Relaxed structures from a DFT study of the aqueous equilibrium [Sn(C3H4N2)(H2O)3]²⁺ + C3H4N2 ⇌ [Sn(C3H4N2)2(H2O)2]²⁺ + H2O; ligand, in any protonation state: imidazole

They can include metastable forms and fragments. Learned potentials proposed many of the starting structures.

A dissolved species (6 C, 12 H, 4 N, 2 O and 1 Sn atoms, charge +2, singlet), relaxed in B3LYP-D4 in a continuum of water:
25
pbc="F F F"
Sn 1.764 0.056 1.063
C -0.776 3.375 -0.401
C 0.032 2.745 0.51
N 0.386 1.508 -0.002
C -0.192 1.391 -1.195
N -0.899 2.502 -1.46
H -1.264 4.345 -0.389
H 0.379 3.085 1.482
H -0.123 0.537 -1.865
C -1.56 -2.707 -0.015
C -1.086 -1.49 0.396
N 0.297 -1.539 0.402
C 0.652 -2.761 0.007
N -0.447 -3.486 -0.253
H -2.57 -3.081 -0.158
H -1.634 -0.595 0.679
H 1.67 -3.132 -0.095
O 2.627 -0.462 -1.252
O 0.024 0.308 2.864
H -1.437 2.664 -2.311
H -0.45 -4.453 -0.574
H 3.19 0.247 -1.606
H 1.957 -0.622 -1.938
H -0.851 0.618 2.576
H 0.311 0.948 3.536

A dissolved species (6 C, 10 H, 4 N, 1 O and 1 Sn atoms, charge +2, singlet), relaxed in B3LYP-D4 in a continuum of water:
22
pbc="F F F"
Sn -2.108 0.662 0.503
C 1.43 2.33 -1.548
C 0.308 1.55 -1.474
N -0.196 1.633 -0.187
C 0.6 2.451 0.502
N 1.589 2.883 -0.295
H 2.118 2.536 -2.363
H -0.165 0.937 -2.238
H 0.483 2.732 1.546
C 0.309 -1.564 0.172
C 0.51 -2.849 -0.254
N -0.72 -3.304 -0.681
C -1.626 -2.329 -0.516
N -1.03 -1.254 0.002
H 1.018 -0.85 0.583
H 1.401 -3.47 -0.291
H -2.68 -2.417 -0.771
O -1.001 0.615 2.537
H 2.336 3.516 -0.01
H -0.918 -4.229 -1.062
H -0.135 0.168 2.57
H -1.522 0.254 3.276

A dissolved species (6 C, 12 H, 4 N, 2 O and 1 Sn atoms, charge +2, singlet), relaxed in B3LYP-D4 in a continuum of water:
25
pbc="F F F"
Sn -2.006 0.033 0.452
C 2.057 -0.352 2.26
C 1.13 -0.669 1.303
N -0.012 0.076 1.538
C 0.217 0.823 2.617
N 1.457 0.586 3.072
H 3.071 -0.703 2.432
H 1.207 -1.363 0.47
H -0.481 1.523 3.072
C -0.162 -0.623 -3.518
C -1.098 -0.846 -2.543
N -0.771 -0.076 -1.439
C 0.336 0.601 -1.741
N 0.725 0.289 -2.987
H -0.049 -1.023 -4.522
H -1.97 -1.495 -2.553
H 0.86 1.299 -1.092
O -1.566 -2.439 0.297
O -1.477 2.491 0.17
H -0.668 -2.704 0.037
H -1.956 3.032 0.82
H -1.73 -2.892 1.142
H -0.541 2.728 0.284
H 1.879 1.032 3.887
H 1.546 0.671 -3.456

A dissolved species (6 C, 12 H, 4 N, 2 O and 1 Sn atoms, charge +2, singlet), relaxed in B3LYP-D4 in a continuum of water:
25
pbc="F F F"
Sn -1.913 0.544 0.402
C 1.393 -0.324 3.221
C 0.082 -0.312 2.825
N 0.019 0.188 1.535
C 1.264 0.478 1.161
N 2.112 0.178 2.158
H 1.87 -0.638 4.146
H -0.81 -0.623 3.365
H 1.568 0.894 0.203
C -0.031 0.049 -3.577
C -0.822 0.692 -2.662
N -0.739 0.011 -1.458
C 0.081 -1.023 -1.642
N 0.523 -1.022 -2.909
H 0.183 0.254 -4.623
H -1.435 1.582 -2.778
H 0.362 -1.761 -0.896
O -1.971 -1.984 0.603
O -0.846 2.756 -0.159
H -2.885 -2.295 0.714
H -0.9 3.376 0.588
H -1.489 -2.346 1.367
H 0.095 2.729 -0.401
H 3.123 0.304 2.124
H 1.166 -1.707 -3.305

A dissolved species (6 C, 12 H, 4 N, 2 O and 1 Sn atoms, charge +2, singlet), relaxed in B3LYP-D4 in a continuum of water:
25
pbc="F F F"
Sn -1.917 0.63 0.404
C 1.358 -0.46 3.185
C 0.055 -0.436 2.762
N 0.003 0.223 1.545
C 1.245 0.593 1.24
N 2.082 0.193 2.211
H 1.825 -0.874 4.074
H -0.836 -0.84 3.235
H 1.557 1.13 0.348
C -0.102 -0.035 -3.578
C -0.911 0.618 -2.686
N -0.753 0.031 -1.441
C 0.128 -0.958 -1.578
N 0.537 -1.019 -2.855
H 0.073 0.111 -4.64
H -1.585 1.457 -2.843
H 0.477 -1.623 -0.791
O -2.102 -1.881 0.589
O -0.809 2.797 -0.223
H -2.69 -2.139 1.317
H -0.778 3.427 0.517
H -1.267 -2.349 0.76
H 0.106 2.741 -0.547
H 3.09 0.351 2.218
H 1.213 -1.688 -3.222

A dissolved species (6 C, 12 H, 4 N, 2 O and 1 Sn atoms, charge +2, singlet), relaxed in B3LYP-D4 in a continuum of water:
25
pbc="F F F"
Sn -1.871 0.616 0.442
C 1.427 -0.441 3.205
C 0.12 -0.412 2.796
N 0.059 0.226 1.569
C 1.301 0.579 1.243
N 2.145 0.187 2.21
H 1.901 -0.846 4.095
H -0.77 -0.8 3.287
H 1.607 1.098 0.338
C -0.127 -0.041 -3.571
C -0.929 0.603 -2.667
N -0.742 0.021 -1.424
C 0.151 -0.956 -1.573
N 0.539 -1.014 -2.857
H 0.028 0.103 -4.637
H -1.618 1.43 -2.816
H 0.522 -1.614 -0.791
O -1.907 -1.914 0.675
O -0.793 2.794 -0.205
H -2.598 -2.307 0.115
H -0.802 3.439 0.522
H -2.144 -2.17 1.582
H 0.132 2.76 -0.504
H 3.154 0.335 2.202
H 1.219 -1.675 -3.234

A dissolved species with 12 outer waters (6 C, 36 H, 4 N, 14 O and 1 Sn atoms, charge +2, singlet), relaxed in B3LYP-D4 in a continuum of water:
61
pbc="F F F"
Sn -2.48 1.562 1.458
C 0.846 -0.25 3.731
C -0.477 0.001 3.472
N -0.552 0.932 2.451
C 0.699 1.236 2.107
N 1.563 0.539 2.859
H 1.328 -0.913 4.444
H -1.368 -0.42 3.931
H 0.996 1.939 1.334
C -0.734 2.204 -2.56
C -1.588 2.497 -1.527
N -1.353 1.601 -0.499
C -0.383 0.786 -0.906
N 0.012 1.124 -2.141
H -0.597 2.661 -3.536
H -2.338 3.279 -1.446
H 0.035 -0.043 -0.345
O -2.416 -0.852 0.881
O -1.437 3.716 1.657
H -2.991 -1.365 1.51
H -2.076 4.424 1.39
H -1.525 -1.28 0.963
H -0.617 3.878 1.124
H 2.594 0.547 2.715
H 0.755 0.61 -2.639
O 0.05 -2.527 -1.729
H -0.839 -2.123 -1.875
H 0.71 -1.846 -2.007
O -0.067 -2.255 0.97
H 0.745 -1.821 1.271
H 0.058 -2.426 -0.001
O 4.244 0.431 2.075
H 4.787 1.231 2.139
H 4.181 0.24 1.112
O 2.821 -2.604 -4.485
H 2.108 -3.262 -4.292
H 2.68 -2.338 -5.407
O 0.824 -4.32 -3.666
H 0.111 -4.444 -4.312
H 0.442 -3.731 -2.968
O -3.713 -2.353 2.716
H -4.423 -2.918 2.376
H -2.933 -2.952 2.832
O -3.282 5.572 0.9
H -3.512 6.201 1.602
H -2.982 6.129 0.164
O -2.527 -1.489 -1.844
H -2.595 -0.663 -2.346
H -2.6 -1.216 -0.9
O 4.031 -0.205 -0.689
H 4.644 -0.954 -0.775
H 4.491 0.529 -1.128
O 0.774 4.291 0.145
H 1.63 4.034 0.523
H 0.737 3.835 -0.712
O -1.357 -3.737 2.909
H -0.848 -3.305 2.184
H -1.374 -4.679 2.682
O 1.997 -0.771 -2.614
H 2.711 -0.614 -1.96
H 2.376 -1.353 -3.317

A dissolved species with 12 outer waters (6 C, 38 H, 4 N, 15 O and 1 Sn atoms, charge +2, singlet), relaxed in B3LYP-D4 in a continuum of water:
64
pbc="F F F"
Sn -0.885 -1.371 0.607
C -3.222 1.97 -1.205
C -2.039 1.395 -0.816
N -2.326 0.212 -0.161
C -3.653 0.076 -0.163
N -4.221 1.12 -0.784
H -3.435 2.894 -1.735
H -1.02 1.739 -0.96
H -4.208 -0.754 0.268
C 0.548 1.065 4.066
C -0.003 -0.044 3.474
N -0.118 0.195 2.117
C 0.359 1.419 1.897
N 0.76 1.972 3.052
H 0.8 1.284 5.1
H -0.323 -0.982 3.922
H 0.427 1.911 0.93
O -2.904 -1.381 2.526
O -1.624 -2.305 -2.169
O 0.602 -0.21 -0.713
H -5.246 1.26 -0.915
H 1.227 2.896 3.148
H -3.05 -0.473 2.839
H -2.545 -1.847 3.297
H -2.477 -2.285 -2.627
H -0.995 -1.798 -2.731
H 1.545 -0.299 -0.379
H 0.608 -0.479 -1.67
O 4.056 -2.669 -0.985
H 4.884 -2.543 -1.473
H 3.384 -2.91 -1.673
O 3.519 -0.169 2.852
H 3.779 0.782 2.82
H 2.713 -0.193 3.393
O 3.076 -0.411 0.161
H 3.495 -1.225 -0.219
H 3.197 -0.439 1.142
O 3.906 2.156 -0.237
H 3.143 2.652 -0.57
H 3.608 1.213 -0.204
O -7.691 3.849 0.158
H -8.064 3.712 1.044
H -6.918 4.416 0.307
O -0.029 -4.451 -1.518
H -0.692 -3.753 -1.731
H 0.087 -4.392 -0.557
O 2.37 4.253 3.338
H 2.257 4.978 2.705
H 3.138 3.73 3
O 2.101 -3.271 -2.796
H 2.4 -3.837 -3.547
H 1.387 -3.776 -2.334
O 4.269 2.492 2.434
H 4.178 2.44 1.445
H 5.205 2.683 2.6
O -6.976 1.474 -1.064
H -7.25 2.325 -0.644
H -7.29 1.53 -1.979
O 0.583 -1.093 -3.249
H 1.215 -1.861 -3.227
H 0.819 -0.549 -4.014
O 2.961 -4.865 -4.885
H 3.928 -4.905 -4.952
H 2.671 -4.551 -5.756
